Calculated properties

When CrFe2Rh (space group I4/mmm) is calculated with vdW-DF-cx+SOC (remark: doubtful), the theoretical E_gap is 0.00 eV.
We ran optB86b-vdW on NiPtCu8 (space group P4/m) and found that its theoretical E_gap is 0.00 eV.
We ran PBEsol0 on CuAgZnSiSTe3 (space group P1) and found that its theoretical E_gap is 1.71 eV.
When In2ZnGeN4 (space group Pm) (fixed In2ZnSnN4 cell) is calculated with HSE, the theoretical E_gap is 0.77 eV.
When Al3P2As (space group Imm2) ((001) biaxial strain, ε = -0.8%) is calculated with r²SCAN+D3(BJ), the theoretical E_gap is 1.74 eV.
We ran DFT-LDA on LaIrPt (space group Imma) and found that its theoretical E_gap is 0.00 eV.
We ran DD-r²SCANH on Cd3In2O6 (space group R3m) (fixed Mg3In2O6 cell) and found that its theoretical E_gap is 2.21 eV.
We ran HSE on MgCd2ZnSO3 (space group Pm) and found that its theoretical E_gap is 1.70 eV.
When BaBi (space group C2/m) is calculated with HSE, the theoretical E_gap is 0.00 eV.
We ran r²SCAN on Ga3Al2P2Sb3 (space group R3m) and found that its theoretical E_gap is 0.52 eV.
When Na2HgO2 (space group I4/mmm) (-1% [100] uniaxial strain) is calculated with PBEsol+D3, the theoretical E_gap is 1.57 eV.
When unstrained Si (orthorhombic o-Si24 (CAS zeolite type), Cmcm) is measured, the band gap is 1.3 eV (quasidirect, approximate). When open-framework Si (Si24) (strained +2.25% in shear between [010] and [001]) is calculated with r²SCAN, the theoretical E_gap is 0.68 eV.